formula & symmetry & system & functional & remark & result & expt. \\
\hline
ordered Ga0.75Al0.25N & P3m1 & point defect C_N (site 3 of 4), 1 in 16 & r²SCAN & doubtful: it includes the strain energy of another functional's geometry & substitution energy 3.67 eV & - \\
ordered In0.6Ga0.4 (100) surface & I4/mmm & 5.1 Å film & PET-OMat-S (machine-learned potential) & - & E_surf 0.45 J/m^2 & - \\
Sn3ZnO4 & Pmm2 & - & MACE-MPA-0+D3(BJ) (machine-learned potential) & without LO-TO splitting & maximum zone-center phonon frequency (no LO-TO splitting) 530 cm-1 & - \\
Sr2Ca2InBi & Pmm2 & - & r²SCAN & - & V/N 37.5 Å3/atom & - \\
PbGe & F-43m & - & optB88-vdW & - & near-Fermi-level density of states (DOS, window half-width ≈ 0.4 eV) 0.183 states/eV per atom & - \\
TaW5N6 & P3m1 & point defect O_N (site 1 of 6), 16.7% O & LDA & - & near-Fermi-level density of states (DOS, window half-width ≈ 0.4 eV) 0.680 states/eV per atom & - \\
pyrite-type SiP2 (001) surface & Pa-3 & 8.5 Å film & optB88-vdW & - & near-Fermi-level density of states (DOS, window half-width ≈ 0.2 eV) 0.073 states/eV per atom & - \\
Co & Fm-3m & (001) surface, 3.5 Å film & MEAM (force field) & - & E_surf 2.04 J/m^2 & Co (Fm-3m): mean surface energy 2.282 J/m² (high temperature, near melting point) \\
Sb2SSeTe & Pm & two-dimensional (2D) nanosheet, 1 layer & PBEsol+D3(BJ) & doubtful: it includes the strain energy of another functional's geometry & formation energy per atom -0.12 eV/atom & - \\
Fe4Ni3 & C2/m & (110) surface, 7.9 Å film & PBE & - & average nearest-neighbor distance ⟨dNN⟩ 2.381 Å; slab thickness between the outermost nuclei 7.096 Å; minimum nearest-neighbour distance 2.293 Å & - \\
CsO (010) surface & Immm & 6.4 Å film & CHGNet 0.3.0 (machine-learned potential) & - & E_surf 0.02 J/m^2 & - \\
wurtzite-derived ZnSiN2 (010) surface & - & 12.6 Å film & PBE & - & ionization energy 6.03 eV & - \\